Simulation summary

According to r2SCAN+rVV10, the etch step *RhBr2 + *Br → RhBr3(g) (the Rh is an adatom, and takes Br from the terrace) on Rh(111) with 1.0 Br per nm² on its terrace (0.99 nm² cell) (remark: not checked against measurements; r2SCAN+rVV10's magnetism here may be an artefact) has an E_rxn to the adsorbed product (lowest-energy configuration found) of 0.28 eV.

According to ωB97M-V//r2SCAN+rVV10, the reaction Hf(MeCp)2Me2 → Hf(MeCp)2Me* + Me* (Hf(MeCp)2Me2 = dimethylbis(methylcyclopentadienyl)hafnium) on amorphous Al₂O₃ surface with an OH density of 7.2 nm⁻² (2.22 nm² cell) (remark: not checked against measurements; one patch of a glass that a learned potential made; the slab has a lower form) has a reaction energy with the products still adsorbed and the surface annealed, referenced to the separated reactants of -0.55 eV.

At the r2SCAN+rVV10//rev-vdW-DF2 level, CH₂CC* → CH₂* + C2* on Mo(111) (remark: not checked against measurements) shows a reaction energy with each species adsorbed separately of -0.10 eV.

At the r2SCAN+rVV10//rev-vdW-DF2 level, the loss of one H atom from adsorbed AlHCl2 to the Ir(111) surface, leaving AlCl2* and H* (remark: this method puts whole depositions too far uphill; a bond is so stretched that an adsorbate may be little more than its pieces) shows a reaction energy with each species adsorbed separately of 0.13 eV.

According to r2SCAN+rVV10//rev-vdW-DF2, SiCl₂OC(CH₃)(CHC(CH₃)(O))* → acac* + SiCl₂* on the Si-terminated NiSi₂(111) surface (acac: acetylacetonate) (remark: not checked against measurements) has a reaction energy with each species adsorbed separately of 1.11 eV.

At the optB88-vdW//rev-vdW-DF2 level, the reaction TiCpCl3* + H* → TiCl3* + CpH* on Si-terminated TiSi(210) (axes b < c < a) (remark: this method puts whole depositions too far uphill) shows a reaction energy with each species adsorbed separately of 0.43 eV.

At the HSE06-D3(BJ)//r2SCAN+rVV10 level, the ligand transfer O* + Htfac → O-H* + tfac* (tfac = trifluoroacetylacetonate), which hands tfac to a top Si atom (originally bonded to 4 O) on amorphous SiO₂ bearing 1.4 free OH groups per nm² (1.45 nm² cell) (remark: not checked against measurements; one patch of a glass that a learned potential made; other bonds change too; the site is in a strained three-membered ring; the surface is metastable, as it has a lower form) shows a reaction energy referenced to the separated reactants of -1.41 eV.

According to rev-vdW-DF2, the reaction Al(N(CH3)2)(acac)* → Al(N(CH3)2)* + acac* on Al/Ir-terminated IrAl(110) (acac: acetylacetonate) (remark: this method puts whole depositions too far uphill) has a reaction energy with each species adsorbed separately of 1.07 eV.

According to RPBE//r2SCAN+rVV10, the reaction C6H13S* + H2 → HexSH + H* at a full inhibitor layer of hexanethiol (bound by HexSH → C6H13S* + ½ H2; 6.1 per nm²) on bare W(110) (1.48 nm² cell) (remark: r2SCAN+rVV10 missed its lab check on layers' densities and losses; the reference surface relaxed to a lower form) has a ΔE_r for non-interacting reactants going to non-interacting products of -0.88 eV.

At the r2SCAN+rVV10 level, the reaction SiHCl(g) → SiHCl* (addition to dangling bonds; one Si atom bonds to the bare site) at a bare C atom on otherwise H-covered 4H-SiC(000-1) (a neighbouring C bears H, 0.98 nm² cell) (remark: not checked against measurements) shows an energy of reaction, from isolated reactants to product of -3.15 eV.

According to r2SCAN on r2SCAN+rVV10 geometries, the reaction Si-Si + NH3 → Si-NH2 + H-Si of one molecule with one Si-Si bond in hydrogenated amorphous silicon carbide (SiC:H) with 42% H (modelled as Si40C44H60) (at one 2.47 Å bond picked for a low transition state, with the attacked Si bonded to 3 C and 1 Si, and the leaving Si to 3 C and 1 Si at angles of 101°, 110° and 119° to the bond) (remark: the same calculation in r2SCAN+rVV10 missed its lab check on reaction energies; the glass is a bond-switching model) has an E(product) − E(empty glass) − E(free molecule) of 0.36 eV.

At the rev-vdW-DF2//r2SCAN+rVV10 level, the reaction Ru(tmm)(CO)3 → C7H5O3Ru* + H* (by C-H scission; Ru(tmm)(CO)3 = tricarbonyl(trimethylenemethane)ruthenium) on clean ruthenium (0001) surface (1.01 nm² cell) (remark: not checked against measurements) shows an E(adsorbed products) − E(separated reactants) of -3.60 eV.

According to rev-vdW-DF2//r2SCAN+rVV10, the etch step (*Ge)(*GeH)GeF2 + F2(g) → (*Ge)GeF3 + *GeHF (F2 breaking the Ge-Ge chain bond; once the site has reacted with 1 HF) on H-Ge(110) surface with each top Ge atom singly terminated (1.36 nm² cell) (remark: not checked against measurements) has a ΔE_rxn from isolated reactants to product of -5.54 eV and a relative energy of the product at the best site found (separated reactants as zero) of -5.81 eV.

At the r2SCAN+rVV10//rev-vdW-DF2 level, splitting of AlH₂(N(CH₃)₂)* into AlH₂* and N(CH₃)₂* on the Al/Co termination of CoAl(110) (remark: this method puts whole depositions too far uphill; the slab's lower magnetic state isn't used) shows a reaction energy with each species adsorbed separately of 0.72 eV.

According to r2SCAN+rVV10, the reaction [C4H9S]* + Hf(NO3)4 → NO3* + [C4H9S]Hf(NO3)3 at a full inhibitor layer of butanethiol (bound by BuSH → C4H9S* + ½ H2; 6.1 per nm²), less one molecule per cell, on clean copper (111) surface (1.48 nm² cell) (remark: not checked against measurements) has a ΔE_r for non-interacting reactants going to non-interacting products of 1.51 eV.

According to RPBE//rev-vdW-DF2, the reaction Ti(CH3CH(CH3)O)3(CH3C(CH3)O)* → Ti(CH3CH(CH3)O)3* + CH3C(CH3)O* on N/Ti-terminated TiN(100) (remark: this method puts whole depositions too far uphill) has a reaction energy with each species adsorbed separately of 0.21 eV.

At the r2SCAN+rVV10 level, the reaction Si-C + H2 → Si-H + H-C of one molecule with one Si-C bond in hydrogen-free silicon oxycarbide glass with 9 atomic percent carbon (simulated as Si₄₂C₁₀O₆₄) (at one 1.98 Å bond picked for a low transition state and for a low product, with the attacked Si bonded to 3 O and 1 C, and the leaving C to 4 Si at angles of 108°, 108° and 120° to the bond) (remark: this method missed its lab check on reaction energies; the glass is a bond-switching model) shows an E(product) − E(empty glass) − E(free molecule) of -1.30 eV.

At the optB88-vdW//rev-vdW-DF2 level, the reaction AlCpCl* → AlCl* + (Cp)* on Al-terminated θ-CuAl2(001) (remark: this method puts whole depositions too far uphill) shows a reaction energy with each species adsorbed separately of 0.07 eV.

At the RPBE//r2SCAN+rVV10 level, the etch step (*Si)2(*SiH)CH + F2(g) → (*Si)2CHF + *SiHF (F2 breaking the C-Si dimer bond; C in place of the reacting Si atom) on silicon (100) surface in the 2×1 reconstruction with one hydrogen atom at each end of every dimer (1.18 nm² cell) (remark: not checked against measurements; the product probably lies well above its usual form) shows a ΔE_rxn from isolated reactants to product of -5.45 eV.

At the RPBE//r2SCAN+rVV10 level, the ligand transfer F* + Hacac → acac* + HF, which hands acac to a top Al atom (originally bonded to 6 F) on α-AlF3(01-12) at its sixfold site (1.92 nm² cell) (remark: not checked against measurements; the product has a lower form) shows an energy change of reaction, separated reactants to products after desorption of 0.29 eV and a desorption energy of the product molecule of 0.91 eV.

At the optB88-vdW//rev-vdW-DF2 level, the reaction Mo((CH3)3CNH)((CH3)3CN)(NH2)* → Mo((CH3)3CN)2(NH2)* + H* on Mo/N-terminated β-Mo2N(001) (remark: this method puts whole depositions too far uphill; the program warned about an electronic state) shows a reaction energy with each species adsorbed separately of -0.27 eV.

At the optB88-vdW//rev-vdW-DF2 level, the reaction RuH* + H* → Ru* + H2* on Ru/Si-terminated CsCl-type RuSi(110) (remark: this method puts whole depositions too far uphill) shows a reaction energy with each species adsorbed separately of 0.36 eV.

At the PBE0-D3(BJ) on r2SCAN+rVV10 geometries level, the reaction Si-O + NH3 → Si-NH2 + H-O of one molecule with one Si-O bond in Al₂SiO₅ glass (at one 1.6 Å bond picked for a low product, with the attacked Si bonded to 4 O, and the leaving O to 1 Si and 1 Al at an angle of 156° to the bond) (remark: the same calculation in r2SCAN+rVV10 missed its lab check on reaction energies; a learned potential made the glass; other bonds change too; the search is unsure in glasses with a metal) shows an E(product) − E(empty glass) − E(free molecule) of -0.53 eV.

At the r2SCAN+rVV10 level, the etch step ClF3(g) → ClF (near the surface, with no covalent bond to it) + F (on 1 Hf and 1 O) + F (on 2 Hf) (ClF3 breaking its Cl-F bond) on clean (001) facet of m-HfO₂ (1.06 nm² cell) (remark: not checked against measurements; the surface is metastable, as it has a lower form) shows a reaction energy referenced to the separated reactants of -2.48 eV.

At the RPBE//rev-vdW-DF2 level, the reaction SiH2CH3* → CH3* + SiH2* on Ni(111) (remark: not checked against measurements) shows a reaction energy with each species adsorbed separately of 0.75 eV.

According to RPBE//rev-vdW-DF2, SiClCH₃* → CH₃* + SiCl* on Co(0001) (remark: not checked against measurements) has a reaction energy with each species adsorbed separately of 0.28 eV.

At the RPBE//rev-vdW-DF2 level, dissociation of adsorbed SiHBr₃ into SiBr₃* and H* on Si-terminated TaSi₂(10-12) (remark: not checked against measurements) shows a reaction energy with each species adsorbed separately of -0.59 eV.

At the HSE06-D3(BJ)//r2SCAN+rVV10 level, the reaction CH3* + H* → CH2* + H2(g) (elimination from an adsorbed fragment; the group's H leaves with the other site's H) at two bonded surface atoms (Ga-CH3 and N-H) on otherwise bare GaN(10-10) (1.32 nm² cell) (remark: not checked against measurements) shows a reaction energy to infinitely separated products (best site among those sampled) of 2.75 eV.

At the RPBE//r2SCAN+rVV10 level, the etch step *TiI2 + *I → TiI3(g) (the Ti is an adatom, and takes I from the terrace) on Ti(0001) whose terrace holds 0.8 I atoms per nm² (1.19 nm² cell) (remark: not checked against measurements; its electronic state is in doubt; r2SCAN+rVV10's magnetism here may be an artefact; the open-shell product is less sure) shows a reaction energy with the separated products as the final state of 4.19 eV and a desorption energy of the product molecule of 4.07 eV.

At the rev-vdW-DF2//r2SCAN+rVV10 level, the etch step *ReCl2 + *Cl → ReCl3(g) (the Re is an adatom, and takes Cl from the terrace) on Re(0001) with 1.0 Cl per nm² on its terrace (1.05 nm² cell) (remark: not checked against measurements) shows a reaction energy with the products still adsorbed of 1.03 eV.

At the r2SCAN+rVV10//rev-vdW-DF2 level, the reaction RhCl3* → RhCl2* + Cl* on Al/Rh-terminated RhAl(110) (remark: this method puts whole depositions too far uphill) shows a reaction energy with each species adsorbed separately of -0.91 eV.

At the rev-vdW-DF2 on r2SCAN+rVV10 geometries level, the reaction Hf-O + HF → Hf-F + H-O of one molecule with one Hf-O bond in amorphous HfAl2O5 (mean over 3 typical bonds) (remark: the same calculation in r2SCAN+rVV10 missed its lab check on reaction energies; a learned potential made the glass; the search is unsure in glasses with a metal; many such bonds gave no path) shows an E(product) − E(empty glass) − E(free molecule) of 0.00 eV.